Computed values

Ti migration by the vacancy mechanism in Mo2N [I41/amd] (on Mo's site, paired with a vacancy of Mo) was studied in HSE06 on r²SCAN geometries (remark: not checked against measurements; the host's order may not be its lowest; the perfect host can distort, which makes this less sure; a lower path may be missing; a hybrid on so coarse a k-mesh is unreliable in a metal; activation energies built on it missed their lab check), where its barrier to migration parallel to the (001) plane equals 2.79 eV.